Computed values

crystal & system & method & remark & principal ¹³⁹La hyperfine value (smallest in size) [MHz] & principal ¹³⁹La hyperfine value (middle in size) [MHz] & principal ¹³⁹La hyperfine value (largest in size) [MHz] \\
\hline
hexagonal La$_2$O$_3$ & O vacancy neighboring Al substituting for La (V$_{O}$–Al$_{La}$), charge +1, spin 1/2, on the O site with 6 La at a mean 2.73 Å, about Cs symmetry, nucleus: La with 6 O at 2.34 to 2.70 Å, with the most spin & HSE & the isotropic part lacks core polarization & 202 & 203 & 293 \\